Relaxed structures from a DFT study of an adlayer of AlF on Rh(100)

They can include metastable forms and reference structures, such as a clean host or a free molecule. Learned potentials proposed many of the starting structures, and made any amorphous part.

A slab (Al13F13Rh80), relaxed in rev-vdW-DF2 with the first 48 atoms held:
106
Lattice="10.7803 0 0 0 10.7803 0 0 0 25" pbc="T T F"
Rh 0 0 6
Rh 2.695 0 6
Rh 5.39 0 6
Rh 8.085 0 6
Rh 0 2.695 6
Rh 2.695 2.695 6
Rh 5.39 2.695 6
Rh 8.085 2.695 6
Rh 0 5.39 6
Rh 2.695 5.39 6
Rh 5.39 5.39 6
Rh 8.085 5.39 6
Rh 0 8.085 6
Rh 2.695 8.085 6
Rh 5.39 8.085 6
Rh 8.085 8.085 6
Rh 1.347 1.347 7.906
Rh 4.043 1.347 7.906
Rh 6.738 1.347 7.906
Rh 9.433 1.347 7.906
Rh 1.347 4.043 7.906
Rh 4.043 4.043 7.906
Rh 6.738 4.043 7.906
Rh 9.433 4.043 7.906
Rh 1.347 6.738 7.906
Rh 4.043 6.738 7.906
Rh 6.738 6.738 7.906
Rh 9.433 6.738 7.906
Rh 1.347 9.433 7.906
Rh 4.043 9.433 7.906
Rh 6.738 9.433 7.906
Rh 9.433 9.433 7.906
Rh 0 0 9.811
Rh 2.695 0 9.811
Rh 5.39 0 9.811
Rh 8.085 0 9.811
Rh 0 2.695 9.811
Rh 2.695 2.695 9.811
Rh 5.39 2.695 9.811
Rh 8.085 2.695 9.811
Rh 0 5.39 9.811
Rh 2.695 5.39 9.811
Rh 5.39 5.39 9.811
Rh 8.085 5.39 9.811
Rh 0 8.085 9.811
Rh 2.695 8.085 9.811
Rh 5.39 8.085 9.811
Rh 8.085 8.085 9.811
Rh 1.346 1.349 11.729
Rh 4.043 1.342 11.707
Rh 6.739 1.349 11.729
Rh 9.433 1.345 11.711
Rh 4.043 4.021 11.71
Rh 1.347 4.053 11.712
Rh 6.738 4.053 11.711
Rh 9.433 4.051 11.742
Rh 1.329 6.739 11.732
Rh 4.043 6.738 11.725
Rh 6.757 6.739 11.732
Rh 1.341 9.421 11.723
Rh 6.745 9.421 11.723
Rh 4.043 9.451 11.715
Rh 9.433 6.736 11.766
Rh 9.433 9.426 11.753
Rh 0.01 0.016 13.622
Rh 8.075 0.016 13.621
Rh 0.001 2.701 13.594
Rh 2.693 2.691 13.616
Rh 5.393 2.691 13.615
Rh 8.084 2.701 13.595
Rh 2.713 5.372 13.588
Rh 5.373 5.371 13.588
Rh 2.716 8.097 13.597
Rh 5.37 8.097 13.597
Rh 2.692 10.777 13.624
Rh 5.394 10.777 13.624
Rh 0.029 5.336 13.741
Rh 8.057 5.337 13.74
Rh 0.041 8.12 13.767
Rh 8.045 8.12 13.767
Al 4.043 1.348 15.214
Al 9.433 1.408 15.182
Al 1.547 6.721 15.24
Al 6.539 6.721 15.24
Al 9.433 6.762 15.193
Al 4.042 4.215 15.347
Al 1.359 3.791 15.38
Al 6.725 3.792 15.38
Al 4.042 9.265 15.357
Al 9.433 9.506 15.414
Al 1.356 9.64 15.397
Al 6.729 9.64 15.397
Al 9.433 4.218 15.652
F 2.712 4.044 16.605
F 5.372 4.045 16.605
F 2.708 9.434 16.62
F 5.376 9.431 16.62
F 0.085 3.716 16.69
F 7.999 3.717 16.69
F 9.433 5.866 16.712
F 0.02 9.573 16.664
F 8.064 9.575 16.663
F 4.046 1.348 16.887
F 9.433 1.265 16.852
F 1.569 6.741 16.914
F 6.521 6.741 16.914

A slab (Al13F13Rh80), relaxed in rev-vdW-DF2 with the first 48 atoms held:
106
Lattice="10.7803 0 0 0 10.7803 0 0 0 25" pbc="T T F"
Rh 0 0 6
Rh 2.695 0 6
Rh 5.39 0 6
Rh 8.085 0 6
Rh 0 2.695 6
Rh 2.695 2.695 6
Rh 5.39 2.695 6
Rh 8.085 2.695 6
Rh 0 5.39 6
Rh 2.695 5.39 6
Rh 5.39 5.39 6
Rh 8.085 5.39 6
Rh 0 8.085 6
Rh 2.695 8.085 6
Rh 5.39 8.085 6
Rh 8.085 8.085 6
Rh 1.347 1.347 7.906
Rh 4.043 1.347 7.906
Rh 6.738 1.347 7.906
Rh 9.433 1.347 7.906
Rh 1.347 4.043 7.906
Rh 4.043 4.043 7.906
Rh 6.738 4.043 7.906
Rh 9.433 4.043 7.906
Rh 1.347 6.738 7.906
Rh 4.043 6.738 7.906
Rh 6.738 6.738 7.906
Rh 9.433 6.738 7.906
Rh 1.347 9.433 7.906
Rh 4.043 9.433 7.906
Rh 6.738 9.433 7.906
Rh 9.433 9.433 7.906
Rh 0 0 9.811
Rh 2.695 0 9.811
Rh 5.39 0 9.811
Rh 8.085 0 9.811
Rh 0 2.695 9.811
Rh 2.695 2.695 9.811
Rh 5.39 2.695 9.811
Rh 8.085 2.695 9.811
Rh 0 5.39 9.811
Rh 2.695 5.39 9.811
Rh 5.39 5.39 9.811
Rh 8.085 5.39 9.811
Rh 0 8.085 9.811
Rh 2.695 8.085 9.811
Rh 5.39 8.085 9.811
Rh 8.085 8.085 9.811
Rh 1.359 1.337 11.721
Rh 4.041 1.32 11.744
Rh 6.722 1.334 11.721
Rh 9.43 1.367 11.699
Rh 1.326 4.044 11.706
Rh 4.041 4.039 11.721
Rh 6.759 4.047 11.706
Rh 9.436 4.065 11.731
Rh 1.347 6.735 11.736
Rh 6.741 6.742 11.738
Rh 9.431 6.717 11.732
Rh 4.038 6.758 11.741
Rh 1.367 9.445 11.722
Rh 6.717 9.439 11.732
Rh 9.433 9.41 11.699
Rh 4.043 9.443 11.765
Rh 8.117 0.002 13.529
Rh 10.741 10.775 13.52
Rh 0.004 2.674 13.606
Rh 2.683 2.712 13.578
Rh 5.402 2.715 13.585
Rh 8.076 2.675 13.589
Rh 2.674 5.363 13.604
Rh 5.404 5.36 13.582
Rh 0.006 8.102 13.578
Rh 8.095 8.112 13.608
Rh 2.649 8.083 13.716
Rh 5.422 8.096 13.749
Rh 2.63 0.025 13.812
Rh 5.443 0.033 13.809
Rh 0.036 5.393 13.752
Rh 8.07 5.377 13.77
Al 4.081 6.595 15.13
Al 9.419 3.884 15.248
Al 9.488 6.867 15.219
Al 4.034 1.553 15.262
Al 4.028 9.46 15.305
Al 1.075 1.302 15.37
Al 6.979 1.366 15.369
Al 1.489 3.97 15.366
Al 6.529 4.053 15.38
Al 6.788 6.76 15.415
Al 1.069 9.402 15.375
Al 6.984 9.46 15.39
Al 1.538 6.676 15.613
F 7.246 0.036 16.613
F 1.353 2.602 16.607
F 6.73 2.705 16.606
F 0.799 10.747 16.605
F 1.268 5.21 16.691
F 6.467 5.41 16.651
F 3.282 6.622 16.672
F 1.111 8.103 16.677
F 6.85 8.134 16.655
F 4.063 1.763 16.92
F 9.396 3.708 16.91
F 9.322 6.895 16.889
F 4.053 9.401 16.977

A slab (Al14F14Rh80), relaxed in rev-vdW-DF2 with the first 48 atoms held:
108
Lattice="10.7803 0 0 0 10.7803 0 0 0 25" pbc="T T F"
Rh 0 0 6
Rh 2.695 0 6
Rh 5.39 0 6
Rh 8.085 0 6
Rh 0 2.695 6
Rh 2.695 2.695 6
Rh 5.39 2.695 6
Rh 8.085 2.695 6
Rh 0 5.39 6
Rh 2.695 5.39 6
Rh 5.39 5.39 6
Rh 8.085 5.39 6
Rh 0 8.085 6
Rh 2.695 8.085 6
Rh 5.39 8.085 6
Rh 8.085 8.085 6
Rh 1.347 1.347 7.906
Rh 4.043 1.347 7.906
Rh 6.738 1.347 7.906
Rh 9.433 1.347 7.906
Rh 1.347 4.043 7.906
Rh 4.043 4.043 7.906
Rh 6.738 4.043 7.906
Rh 9.433 4.043 7.906
Rh 1.347 6.738 7.906
Rh 4.043 6.738 7.906
Rh 6.738 6.738 7.906
Rh 9.433 6.738 7.906
Rh 1.347 9.433 7.906
Rh 4.043 9.433 7.906
Rh 6.738 9.433 7.906
Rh 9.433 9.433 7.906
Rh 0 0 9.811
Rh 2.695 0 9.811
Rh 5.39 0 9.811
Rh 8.085 0 9.811
Rh 0 2.695 9.811
Rh 2.695 2.695 9.811
Rh 5.39 2.695 9.811
Rh 8.085 2.695 9.811
Rh 0 5.39 9.811
Rh 2.695 5.39 9.811
Rh 5.39 5.39 9.811
Rh 8.085 5.39 9.811
Rh 0 8.085 9.811
Rh 2.695 8.085 9.811
Rh 5.39 8.085 9.811
Rh 8.085 8.085 9.811
Rh 1.348 1.34 11.735
Rh 4.043 1.329 11.711
Rh 6.738 1.34 11.735
Rh 9.433 1.329 11.711
Rh 1.347 4.043 11.693
Rh 4.043 4.043 11.7
Rh 6.738 4.043 11.693
Rh 9.433 4.043 11.7
Rh 1.347 6.746 11.735
Rh 6.738 6.746 11.735
Rh 4.043 6.756 11.711
Rh 9.433 6.756 11.711
Rh 4.043 9.433 11.741
Rh 9.433 9.433 11.741
Rh 1.348 9.433 11.756
Rh 6.737 9.433 11.756
Rh 2.706 2.704 13.589
Rh 5.379 2.703 13.59
Rh 8.096 2.704 13.59
Rh 10.769 2.704 13.59
Rh 2.706 5.382 13.589
Rh 5.379 5.381 13.589
Rh 8.096 5.381 13.59
Rh 10.769 5.382 13.59
Rh 2.705 0.019 13.717
Rh 5.38 0.018 13.717
Rh 8.096 0.018 13.717
Rh 10.77 0.019 13.717
Rh 2.705 8.067 13.717
Rh 5.38 8.066 13.718
Rh 8.096 8.067 13.718
Rh 10.77 8.068 13.716
Al 1.347 4.044 15.152
Al 6.737 4.042 15.153
Al 1.348 1.406 15.348
Al 6.737 1.403 15.347
Al 1.348 6.681 15.347
Al 6.738 6.679 15.349
Al 4.043 1.605 15.364
Al 9.433 1.605 15.364
Al 4.042 6.479 15.364
Al 9.433 6.481 15.364
Al 1.347 9.434 15.355
Al 4.043 9.433 15.381
Al 6.738 9.431 15.355
Al 9.433 9.433 15.38
F 2.704 1.503 16.627
F 5.381 1.501 16.627
F 8.094 1.501 16.627
F 10.773 1.502 16.627
F 2.704 6.585 16.627
F 5.382 6.582 16.628
F 8.094 6.582 16.628
F 10.772 6.585 16.627
F 0.003 9.433 16.661
F 2.692 9.432 16.662
F 5.394 9.432 16.662
F 8.083 9.433 16.661
F 1.348 4.043 16.832
F 6.737 4.043 16.832

A slab (Al14F14Rh80), relaxed in rev-vdW-DF2 with the first 48 atoms held:
108
Lattice="10.7803 0 0 0 10.7803 0 0 0 25" pbc="T T F"
Rh 0 0 6
Rh 2.695 0 6
Rh 5.39 0 6
Rh 8.085 0 6
Rh 0 2.695 6
Rh 2.695 2.695 6
Rh 5.39 2.695 6
Rh 8.085 2.695 6
Rh 0 5.39 6
Rh 2.695 5.39 6
Rh 5.39 5.39 6
Rh 8.085 5.39 6
Rh 0 8.085 6
Rh 2.695 8.085 6
Rh 5.39 8.085 6
Rh 8.085 8.085 6
Rh 1.347 1.347 7.906
Rh 4.043 1.347 7.906
Rh 6.738 1.347 7.906
Rh 9.433 1.347 7.906
Rh 1.347 4.043 7.906
Rh 4.043 4.043 7.906
Rh 6.738 4.043 7.906
Rh 9.433 4.043 7.906
Rh 1.347 6.738 7.906
Rh 4.043 6.738 7.906
Rh 6.738 6.738 7.906
Rh 9.433 6.738 7.906
Rh 1.347 9.433 7.906
Rh 4.043 9.433 7.906
Rh 6.738 9.433 7.906
Rh 9.433 9.433 7.906
Rh 0 0 9.811
Rh 2.695 0 9.811
Rh 5.39 0 9.811
Rh 8.085 0 9.811
Rh 0 2.695 9.811
Rh 2.695 2.695 9.811
Rh 5.39 2.695 9.811
Rh 8.085 2.695 9.811
Rh 0 5.39 9.811
Rh 2.695 5.39 9.811
Rh 5.39 5.39 9.811
Rh 8.085 5.39 9.811
Rh 0 8.085 9.811
Rh 2.695 8.085 9.811
Rh 5.39 8.085 9.811
Rh 8.085 8.085 9.811
Rh 1.325 1.337 11.72
Rh 6.76 1.337 11.72
Rh 4.043 1.364 11.68
Rh 1.34 4.043 11.727
Rh 6.745 4.043 11.727
Rh 9.433 4.035 11.747
Rh 4.043 4.057 11.705
Rh 1.34 6.737 11.727
Rh 4.043 6.723 11.705
Rh 6.745 6.737 11.727
Rh 9.433 6.745 11.747
Rh 1.325 9.443 11.72
Rh 4.043 9.416 11.68
Rh 6.76 9.443 11.72
Rh 9.433 1.335 11.761
Rh 9.433 9.445 11.761
Rh 2.735 0 13.511
Rh 5.35 0 13.51
Rh 2.696 2.67 13.576
Rh 5.389 2.67 13.576
Rh 2.696 8.111 13.576
Rh 5.389 8.111 13.576
Rh 0.016 2.687 13.708
Rh 8.069 2.687 13.708
Rh 0.006 5.39 13.694
Rh 2.692 5.39 13.7
Rh 5.393 5.39 13.699
Rh 8.079 5.39 13.694
Rh 0.016 8.093 13.709
Rh 8.069 8.093 13.708
Rh 0.054 0 13.791
Rh 8.031 0 13.791
Al 4.043 3.892 15.182
Al 4.043 6.888 15.182
Al 1.636 1.338 15.344
Al 6.449 1.338 15.344
Al 9.433 4.037 15.347
Al 9.433 6.744 15.346
Al 1.636 9.442 15.344
Al 6.449 9.442 15.345
Al 9.433 1.338 15.395
Al 1.392 4.034 15.371
Al 6.693 4.033 15.371
Al 1.392 6.746 15.371
Al 6.693 6.746 15.371
Al 9.433 9.443 15.395
F 1.854 0 16.605
F 6.23 -0.001 16.605
F 1.471 2.657 16.626
F 6.615 2.657 16.626
F 1.374 5.389 16.645
F 6.71 5.389 16.644
F 9.432 5.391 16.636
F 1.47 8.122 16.626
F 6.615 8.121 16.626
F 9.433 0 16.706
F 9.432 2.701 16.66
F 9.432 8.08 16.66
F 4.044 3.825 16.859
F 4.045 6.955 16.859

A slab (Al14F14Rh80), relaxed in rev-vdW-DF2 with the first 48 atoms held:
108
Lattice="10.7803 0 0 0 10.7803 0 0 0 25" pbc="T T F"
Rh 0 0 6
Rh 2.695 0 6
Rh 5.39 0 6
Rh 8.085 0 6
Rh 0 2.695 6
Rh 2.695 2.695 6
Rh 5.39 2.695 6
Rh 8.085 2.695 6
Rh 0 5.39 6
Rh 2.695 5.39 6
Rh 5.39 5.39 6
Rh 8.085 5.39 6
Rh 0 8.085 6
Rh 2.695 8.085 6
Rh 5.39 8.085 6
Rh 8.085 8.085 6
Rh 1.347 1.347 7.906
Rh 4.043 1.347 7.906
Rh 6.738 1.347 7.906
Rh 9.433 1.347 7.906
Rh 1.347 4.043 7.906
Rh 4.043 4.043 7.906
Rh 6.738 4.043 7.906
Rh 9.433 4.043 7.906
Rh 1.347 6.738 7.906
Rh 4.043 6.738 7.906
Rh 6.738 6.738 7.906
Rh 9.433 6.738 7.906
Rh 1.347 9.433 7.906
Rh 4.043 9.433 7.906
Rh 6.738 9.433 7.906
Rh 9.433 9.433 7.906
Rh 0 0 9.811
Rh 2.695 0 9.811
Rh 5.39 0 9.811
Rh 8.085 0 9.811
Rh 0 2.695 9.811
Rh 2.695 2.695 9.811
Rh 5.39 2.695 9.811
Rh 8.085 2.695 9.811
Rh 0 5.39 9.811
Rh 2.695 5.39 9.811
Rh 5.39 5.39 9.811
Rh 8.085 5.39 9.811
Rh 0 8.085 9.811
Rh 2.695 8.085 9.811
Rh 5.39 8.085 9.811
Rh 8.085 8.085 9.811
Rh 1.347 1.347 11.728
Rh 6.738 1.348 11.728
Rh 9.433 1.332 11.731
Rh 4.043 1.363 11.731
Rh 1.374 4.043 11.706
Rh 4.043 4.043 11.744
Rh 6.712 4.043 11.706
Rh 9.433 4.043 11.711
Rh 1.347 6.738 11.728
Rh 4.043 6.722 11.731
Rh 6.738 6.738 11.728
Rh 9.433 6.753 11.731
Rh 1.321 9.433 11.706
Rh 4.043 9.433 11.711
Rh 6.764 9.433 11.706
Rh 9.433 9.433 11.744
Rh 0.011 2.721 13.581
Rh 8.075 2.721 13.581
Rh 0.011 5.364 13.581
Rh 8.074 5.364 13.581
Rh 2.684 8.111 13.581
Rh 5.401 8.111 13.581
Rh 2.684 10.755 13.581
Rh 5.401 10.755 13.581
Rh 0.025 0.009 13.73
Rh 8.061 0.009 13.73
Rh 2.671 2.686 13.73
Rh 5.415 2.686 13.731
Rh 2.671 5.399 13.73
Rh 5.415 5.399 13.73
Rh 0.025 8.076 13.731
Rh 8.061 8.076 13.73
Al 4.043 1.16 15.196
Al 9.433 1.535 15.196
Al 9.433 6.55 15.196
Al 4.043 6.925 15.196
Al 4.043 4.043 15.283
Al 9.433 9.433 15.283
Al 1.348 1.348 15.417
Al 6.738 1.348 15.417
Al 1.145 4.043 15.398
Al 6.941 4.043 15.398
Al 1.348 6.738 15.417
Al 6.738 6.738 15.417
Al 1.551 9.433 15.398
Al 6.535 9.433 15.398
F 1.22 2.707 16.646
F 6.866 2.707 16.646
F 1.218 5.38 16.646
F 6.864 5.379 16.646
F 1.477 8.097 16.646
F 6.609 8.097 16.646
F 1.475 10.769 16.646
F 6.608 10.77 16.646
F 4.039 1.065 16.866
F 9.432 1.629 16.866
F 4.04 4.043 16.949
F 9.429 6.456 16.866
F 4.042 7.019 16.866
F 9.43 9.433 16.949

A slab (Al14F14Rh80), relaxed in rev-vdW-DF2 with the first 48 atoms held:
108
Lattice="10.7803 0 0 0 10.7803 0 0 0 25" pbc="T T F"
Rh 0 0 6
Rh 2.695 0 6
Rh 5.39 0 6
Rh 8.085 0 6
Rh 0 2.695 6
Rh 2.695 2.695 6
Rh 5.39 2.695 6
Rh 8.085 2.695 6
Rh 0 5.39 6
Rh 2.695 5.39 6
Rh 5.39 5.39 6
Rh 8.085 5.39 6
Rh 0 8.085 6
Rh 2.695 8.085 6
Rh 5.39 8.085 6
Rh 8.085 8.085 6
Rh 1.347 1.347 7.906
Rh 4.043 1.347 7.906
Rh 6.738 1.347 7.906
Rh 9.433 1.347 7.906
Rh 1.347 4.043 7.906
Rh 4.043 4.043 7.906
Rh 6.738 4.043 7.906
Rh 9.433 4.043 7.906
Rh 1.347 6.738 7.906
Rh 4.043 6.738 7.906
Rh 6.738 6.738 7.906
Rh 9.433 6.738 7.906
Rh 1.347 9.433 7.906
Rh 4.043 9.433 7.906
Rh 6.738 9.433 7.906
Rh 9.433 9.433 7.906
Rh 0 0 9.811
Rh 2.695 0 9.811
Rh 5.39 0 9.811
Rh 8.085 0 9.811
Rh 0 2.695 9.811
Rh 2.695 2.695 9.811
Rh 5.39 2.695 9.811
Rh 8.085 2.695 9.811
Rh 0 5.39 9.811
Rh 2.695 5.39 9.811
Rh 5.39 5.39 9.811
Rh 8.085 5.39 9.811
Rh 0 8.085 9.811
Rh 2.695 8.085 9.811
Rh 5.39 8.085 9.811
Rh 8.085 8.085 9.811
Rh 4.026 1.348 11.725
Rh 6.737 1.347 11.715
Rh 9.449 1.348 11.728
Rh 1.345 4.035 11.735
Rh 4.039 4.024 11.7
Rh 6.742 4.062 11.701
Rh 9.435 4.05 11.735
Rh 1.331 6.738 11.727
Rh 4.043 6.738 11.715
Rh 6.754 6.738 11.725
Rh 1.345 9.441 11.735
Rh 6.741 9.414 11.7
Rh 9.436 9.425 11.735
Rh 4.039 9.452 11.701
Rh 1.349 1.347 11.751
Rh 9.431 6.738 11.751
Rh 5.41 2.711 13.582
Rh 8.062 2.705 13.583
Rh 2.718 5.379 13.582
Rh 5.369 5.375 13.582
Rh 2.718 8.096 13.582
Rh 5.37 8.101 13.582
Rh 5.411 10.765 13.582
Rh 8.062 10.769 13.582
Rh 2.73 2.723 13.739
Rh 10.764 2.712 13.722
Rh 0.017 5.373 13.723
Rh 8.05 5.363 13.741
Rh 0.016 8.103 13.721
Rh 8.05 8.114 13.739
Rh 2.73 10.753 13.74
Rh 10.763 10.762 13.723
Al 1.363 1.347 15.241
Al 4.255 1.348 15.241
Al 9.24 1.346 15.197
Al 1.541 6.737 15.197
Al 6.525 6.738 15.242
Al 9.417 6.737 15.24
Al 6.73 3.84 15.38
Al 1.352 4.046 15.448
Al 9.425 4.034 15.444
Al 4.049 4.246 15.38
Al 4.051 9.23 15.379
Al 1.355 9.426 15.446
Al 6.731 9.637 15.38
Al 9.428 9.434 15.451
F 5.39 4.043 16.609
F 5.391 9.433 16.608
F 8.048 3.903 16.652
F 10.777 4.048 16.689
F 2.73 4.187 16.652
F 2.734 9.293 16.652
F 0.005 9.437 16.69
F 8.049 9.579 16.653
F 4.444 1.348 16.898
F 1.4 1.37 16.913
F 9.176 1.354 16.868
F 1.605 6.742 16.868
F 6.335 6.738 16.899
F 9.38 6.777 16.913

A slab (Al16F16Rh80), relaxed in rev-vdW-DF2 with the first 48 atoms held:
112
Lattice="10.7803 0 0 0 10.7803 0 0 0 25" pbc="T T F"
Rh 0 0 6
Rh 2.695 0 6
Rh 5.39 0 6
Rh 8.085 0 6
Rh 0 2.695 6
Rh 2.695 2.695 6
Rh 5.39 2.695 6
Rh 8.085 2.695 6
Rh 0 5.39 6
Rh 2.695 5.39 6
Rh 5.39 5.39 6
Rh 8.085 5.39 6
Rh 0 8.085 6
Rh 2.695 8.085 6
Rh 5.39 8.085 6
Rh 8.085 8.085 6
Rh 1.347 1.347 7.906
Rh 4.043 1.347 7.906
Rh 6.738 1.347 7.906
Rh 9.433 1.347 7.906
Rh 1.347 4.043 7.906
Rh 4.043 4.043 7.906
Rh 6.738 4.043 7.906
Rh 9.433 4.043 7.906
Rh 1.347 6.738 7.906
Rh 4.043 6.738 7.906
Rh 6.738 6.738 7.906
Rh 9.433 6.738 7.906
Rh 1.347 9.433 7.906
Rh 4.043 9.433 7.906
Rh 6.738 9.433 7.906
Rh 9.433 9.433 7.906
Rh 0 0 9.811
Rh 2.695 0 9.811
Rh 5.39 0 9.811
Rh 8.085 0 9.811
Rh 0 2.695 9.811
Rh 2.695 2.695 9.811
Rh 5.39 2.695 9.811
Rh 8.085 2.695 9.811
Rh 0 5.39 9.811
Rh 2.695 5.39 9.811
Rh 5.39 5.39 9.811
Rh 8.085 5.39 9.811
Rh 0 8.085 9.811
Rh 2.695 8.085 9.811
Rh 5.39 8.085 9.811
Rh 8.085 8.085 9.811
Rh 1.347 1.348 11.715
Rh 4.042 1.347 11.715
Rh 6.737 1.348 11.715
Rh 9.433 1.347 11.715
Rh 1.347 4.043 11.715
Rh 4.043 4.043 11.715
Rh 6.737 4.043 11.715
Rh 9.433 4.043 11.715
Rh 1.347 6.738 11.715
Rh 4.042 6.738 11.715
Rh 6.737 6.738 11.715
Rh 9.433 6.738 11.715
Rh 1.347 9.433 11.715
Rh 4.043 9.433 11.715
Rh 6.737 9.433 11.715
Rh 9.433 9.433 11.715
Rh -0.001 0 13.672
Rh 2.694 0 13.672
Rh 5.39 0 13.672
Rh 8.085 0 13.672
Rh -0.001 2.695 13.672
Rh 2.694 2.695 13.672
Rh 5.39 2.695 13.672
Rh 8.085 2.695 13.672
Rh -0.001 5.39 13.671
Rh 2.695 5.39 13.671
Rh 5.39 5.39 13.672
Rh 8.085 5.39 13.672
Rh -0.001 8.085 13.672
Rh 2.695 8.085 13.672
Rh 5.39 8.085 13.672
Rh 8.085 8.085 13.672
Al 1.347 1.347 15.328
Al 4.042 1.348 15.327
Al 6.737 1.346 15.327
Al 9.432 1.348 15.327
Al 1.347 4.043 15.329
Al 4.042 4.043 15.327
Al 6.737 4.041 15.327
Al 9.431 4.043 15.327
Al 1.347 6.739 15.326
Al 4.041 6.738 15.327
Al 6.737 6.736 15.327
Al 9.432 6.738 15.327
Al 1.347 9.433 15.327
Al 4.042 9.433 15.327
Al 6.737 9.431 15.327
Al 9.432 9.433 15.328
F 1.347 -0.001 16.625
F 4.042 0.001 16.626
F 6.737 -0.001 16.626
F 9.432 0.001 16.626
F 1.346 2.695 16.626
F 4.043 2.696 16.626
F 6.737 2.694 16.626
F 9.431 2.696 16.626
F 1.346 5.39 16.625
F 4.041 5.391 16.625
F 6.736 5.389 16.626
F 9.432 5.391 16.625
F 1.346 8.083 16.625
F 4.042 8.086 16.626
F 6.736 8.084 16.626
F 9.431 8.086 16.626

A slab (Al16F16Rh80), relaxed in rev-vdW-DF2 with the first 48 atoms held:
112
Lattice="10.7803 0 0 0 10.7803 0 0 0 25" pbc="T T F"
Rh 0 0 6
Rh 2.695 0 6
Rh 5.39 0 6
Rh 8.085 0 6
Rh 0 2.695 6
Rh 2.695 2.695 6
Rh 5.39 2.695 6
Rh 8.085 2.695 6
Rh 0 5.39 6
Rh 2.695 5.39 6
Rh 5.39 5.39 6
Rh 8.085 5.39 6
Rh 0 8.085 6
Rh 2.695 8.085 6
Rh 5.39 8.085 6
Rh 8.085 8.085 6
Rh 1.347 1.347 7.906
Rh 4.043 1.347 7.906
Rh 6.738 1.347 7.906
Rh 9.433 1.347 7.906
Rh 1.347 4.043 7.906
Rh 4.043 4.043 7.906
Rh 6.738 4.043 7.906
Rh 9.433 4.043 7.906
Rh 1.347 6.738 7.906
Rh 4.043 6.738 7.906
Rh 6.738 6.738 7.906
Rh 9.433 6.738 7.906
Rh 1.347 9.433 7.906
Rh 4.043 9.433 7.906
Rh 6.738 9.433 7.906
Rh 9.433 9.433 7.906
Rh 0 0 9.811
Rh 2.695 0 9.811
Rh 5.39 0 9.811
Rh 8.085 0 9.811
Rh 0 2.695 9.811
Rh 2.695 2.695 9.811
Rh 5.39 2.695 9.811
Rh 8.085 2.695 9.811
Rh 0 5.39 9.811
Rh 2.695 5.39 9.811
Rh 5.39 5.39 9.811
Rh 8.085 5.39 9.811
Rh 0 8.085 9.811
Rh 2.695 8.085 9.811
Rh 5.39 8.085 9.811
Rh 8.085 8.085 9.811
Rh 4.042 1.348 11.71
Rh 6.753 1.345 11.706
Rh 9.433 1.348 11.746
Rh 1.332 1.35 11.706
Rh 1.332 4.043 11.705
Rh 4.047 4.043 11.71
Rh 6.753 4.042 11.709
Rh 9.428 4.043 11.736
Rh 1.332 6.735 11.706
Rh 4.043 6.738 11.71
Rh 6.753 6.74 11.706
Rh 9.433 6.738 11.746
Rh 1.332 9.433 11.709
Rh 4.038 9.433 11.71
Rh 6.753 9.433 11.705
Rh 9.437 9.433 11.736
Rh 5.434 0.009 13.653
Rh 8.095 0 13.696
Rh 2.651 2.686 13.653
Rh 5.439 2.699 13.651
Rh 8.065 2.707 13.708
Rh 10.771 2.695 13.696
Rh 2.651 5.399 13.653
Rh 5.44 5.387 13.651
Rh 8.065 5.379 13.707
Rh 10.771 5.39 13.696
Rh 0.02 8.097 13.707
Rh 2.646 8.089 13.651
Rh 5.434 8.076 13.653
Rh 8.095 8.085 13.696
Rh 0.02 10.769 13.707
Rh 2.646 10.777 13.651
Al 4.042 1.347 15.138
Al 4.01 4.043 15.089
Al 4.043 6.737 15.138
Al 4.075 9.433 15.088
Al 9.433 1.347 15.347
Al 9.433 6.737 15.347
Al 6.717 1.339 15.383
Al 1.368 1.358 15.384
Al 1.344 4.044 15.359
Al 9.383 4.042 15.358
Al 1.369 6.729 15.384
Al 6.718 6.748 15.383
Al 6.741 9.434 15.359
Al 9.482 9.432 15.358
Al 6.519 4.044 15.599
Al 1.566 9.434 15.598
F 9.395 -0.001 16.645
F 1.415 2.723 16.647
F 9.469 2.694 16.645
F 4.784 4.045 16.643
F 1.415 5.364 16.647
F 9.47 5.389 16.645
F 6.67 8.113 16.647
F 9.397 8.085 16.645
F 3.301 9.435 16.643
F 6.669 10.755 16.647
F 1.246 0.087 16.71
F 6.835 2.61 16.711
F 6.839 5.477 16.71
F 1.249 8.001 16.71
F 4.038 1.347 16.822
F 4.04 6.737 16.821
